Computed values

Crystal, Space group, Case, Functional, Remark, Result, experiment
tetragonal Sr2ZrTiO6, I4/m, -, DFT (PBE), -, volume 13 Å³ per atom, -
B20 CoSi, P213, "-4.5% uniaxial strain along [110], other dimensions held", DFT (PBEsol), -, energy relative to the unstrained cell 31.20 meV/atom, -
cubic VFeP, F-43m, -, DFT (r2SCAN), -, electron effective mass 0.46 electron masses, -
AgCu3Ni2Sn2, R3m, at 5 GPa, DFT (PBE), -, density of states within about 0.2 eV of the Fermi level 0.395 states/eV per atom, -
Ba2ZrTiO6, P4/mmm, "+2% biaxial strain in the (001) plane, other dimensions held", DFT (PBE), -, mean distance to the nearest neighbour 2.236 Å; shortest distance from Zr to its first shell of neighbours 2.080 Å; longest distance from Zr to its first shell of neighbours 2.165 Å, -
rhombohedral GeNb2O6, R3, -, MACE-MPA-0 (machine-learned potential), -, shear modulus (Hill average) 32.71 GPa; Young's modulus (Hill average) 81.58 GPa; elastic constant C11 131.4 GPa; elastic constant C12 69.38 GPa; elastic constant C13 8.33 GPa; elastic constant C33 83.78 GPa, -
rhombohedral Ga3ScO6, R-3, "R-3 ordered phase, 50% dissimilar pairs", MACE-MPA-0+D3(BJ) (machine-learned potential), -, transverse speed of sound in a polycrystal 3.746 km/s; elastic Debye temperature 574.2 K, -
hexagonal AlVN2H, P-6m2, -, PET-OMat-S (machine-learned potential), -, lowest optical phonon at the zone centre (negative if imaginary) 135.3 cm⁻¹, -
anatase titanium dioxide, -, -2.25% uniaxial deformation along [001], rev-vdW-DF2, -, calculated band gap 1.9 eV, "unstrained TiO2 (anatase, I41/amd): band gap = 3.2 eV (bulk)"
IrTe2, P-3m1, -, DFT-LDA, -, density of states within about 0.2 eV of the Fermi level 0.577 states/eV per atom; mean Fermi velocity 5.998 10⁵ m/s, -
WTaSe2Te2, P-6m2, -, rev-vdW-DF2, -, formation energy -0.4 eV per atom, -
orthorhombic InAlPAs, Pmm2, -, PET-OMAD-S (machine-learned potential), -, formation energy -0.3 eV per atom, -
tetragonal ZrNi, P4/mmm, at a pressure of 7.5 GPa, PET-MAD-S 1.6 (machine-learned potential), -, enthalpy relative to the P4/nmm structure -79.33 meV/atom, -
triclinic YIn2Ga9N12, P1, "under biaxial strain of +3% in the (010) plane, other dimensions fixed", DFT (PBE), -, mean distance to the nearest neighbour 2.023 Å; shortest distance from In to its first shell of neighbours 2.141 Å; longest distance from In to its first shell of neighbours 2.240 Å, -
tetragonal SrCaCo2O4, I4/mmm, -, PBE+U, -, density of states within about 0.2 eV of the Fermi level 0.292 states/eV per atom; spin polarisation near the Fermi level -66.40 %; largest spin moment on one atom 2.490 μB, -
orthorhombic Fe3Ni3O8, Imm2, +1.6% uniaxial deformation along [001], DFT-LDA, doubtful, density of states within about 0.4 eV of the Fermi level 0.685 states/eV per atom; spin polarisation near the Fermi level -67.50 %; largest spin moment on one atom 3.282 μB, -